DFT results

Q: What does r2SCAN+U give for CrTa₂O₅N (space group Pc)?
A: The mean atoms-in-molecules (AIM) basin volume for Cr is 7.9 Å^3, the mean atoms-in-molecules (AIM) basin volume for Ta is 9.2 Å^3, the mean atoms-in-molecules (AIM) basin volume for O is 12.4 Å^3 and the mean atoms-in-molecules (AIM) basin volume for N is 13.1 Å^3.

Q: What does r2SCAN meta-GGA give for the cobalt aluminum silicide Co₂AlSi₂ (space group P3̄m1)?
A: The ρ × λ (worst axis) is 22.0 ×10⁻¹⁶ Ω m².

Q: What does r2SCAN+rVV10 give for C₁₉H₃₁ClN₂O (space group P1)?
A: The effective mass of electrons is 15.00 m₀.

Task: estimate the HSE06 hybrid DFT result for the lithium zinc fluoride LiZnF₃ (space group R3c).
Answer: calculated energy gap 7.03 eV

Task: estimate the r2SCAN meta-GGA result for MoPt14Cu (space group P4/mmm).
Answer: mean atoms-in-molecules (AIM) basin volume for Mo 11.8 Å^3, mean atoms-in-molecules (AIM) basin volume for Pt 15.7 Å^3 and mean atoms-in-molecules (AIM) basin volume for Cu 9.9 Å^3

Q: What does r2SCAN meta-GGA give for the Ag-In-Ga compound Ag₉In₂Ga (space group P4/mmm)?
A: The mean atomic volume is 17.9 Å³ per atom.

Task: estimate the r2SCAN+rVV10 result for NaPH₂Se₂ (space group C2/m).
Answer: mean atomic volume 19.8 Å³ per atom

Task: estimate the r2SCAN meta-GGA result for the lanthanum gold fluoride LaAu₂F₈ (space group I422).
Answer: NN Au–F separation 2.02 Å and NN La–F separation 2.43 Å

Task: estimate the r2SCAN+U shifted to the HSE06 gap result for CuMnTe₄O₁₀ (space group P4₂/nbc).
Answer: index of refraction at 589 nm for light polarized perpendicular to the c-axis 1.95 and refractive index n in the crystallographic c direction at λ = 589 nm 2.11

Q: What does r2SCAN+U give for the sodium indium neptunium chloride Na₂InNpCl₆ (space group R3)?
A: The electric field gradient Vzz at In is 2.14 ×10²¹ V/m², the EFG asymmetry (In) is 0.00, the size of the In NMR quadrupolar coupling CQ is 40.0 MHz and the highest In NQR frequency is 6.67 MHz.

Task: estimate the r2SCAN+U result for the bismuth zinc chromium oxide Bi₂ZnCrO₆ (space group Cm).
Answer: size of the Zn NMR quadrupolar coupling CQ 10.1 MHz, highest Zn NQR frequency 2.79 MHz, electric field gradient Vzz at Cr -7.38 ×10²¹ V/m², EFG asymmetry (Cr) 0.48, size of the Cr NMR quadrupolar coupling CQ 26.8 MHz and highest Cr NQR frequency 13.9 MHz

Q: What does r2SCAN+rVV10 give for Pb(H₂SO₄)(HSO₄)₂ (space group P1̄)?
A: The calculated energy gap is 5.82 eV.